Computed values

- RePd5 (Cmmm), biaxial ε∥ = +1.2%, (001) plane: PET-OMat-S (machine-learned potential) volume 15.2 Å3/atom